Simulation summary

At the PBEsol level, a (001)-oriented surface of ordered Ge0.5Si0.5O2 (#4) (21.1-Å-thick slab) shows a valence band maximum below the vacuum level of 8.07 eV. According to LDA, a sheet of Mg2SiSe6S (R3) (2 layers) (remark: doubtful) has a valence band maximum below the vacuum level of 5.34 eV. At the r2SCAN+D3(BJ) level, a 2D sheet of Bi2Te2Se (#166) (1-layer) shows a valence band maximum below the vacuum level of 5.58 eV. According to HSE06, the (111) surface of Cs2TiCl6 (Fm-3m) (11.8 Å film) has a valence band maximum below the vacuum level of 7.57 eV.